crystal; symmetry; system; theory; result
Al2BCW2; #38; -; PET-MAD-S 1.6 (machine-learned potential); energy of formation 0.15 eV per atom
La2CdGeO6; P4/mmm; -; DFT (PBEsol); "lattice constant a 4.040 Å; lattice constant c 7.956 Å; density 7.145 g/cm³; mean distance to the nearest neighbour 2.098 Å"
Ge9Si7; P3m1; -; GFN1-xTB (tight binding); calculated band gap 0.19 eV
As2K2NaNi; #72; -; DFT (PBE); calculated gap between filled and empty bands at the mesh's k-points, which can be wider than the band gap (0 if under 0.1 eV) 0.00 eV
SeTeW; #6; -; r2SCAN meta-GGA; density of states within about 0.4 eV of the Fermi level 0.247 states/eV per atom
ClNSn; #156; -2% [1-100] uniaxial strain; LDA (VWN); calculated smallest direct gap 0.724 eV
AsIn4P3; #121; -; r2SCAN meta-GGA; "elastic constant C13 51.17 GPa; elastic constant C33 94.12 GPa; elastic constant C44 44.36 GPa; Poisson's ratio (Hill average) 0.283; Vickers hardness (empirical estimate) 5.010 GPa; longitudinal speed of sound in a polycrystal 4.718 km/s"
AuCa6Ga; #12; -; DFT (PBE); density of states within about 0.2 eV of the Fermi level 0.997 states/eV per atom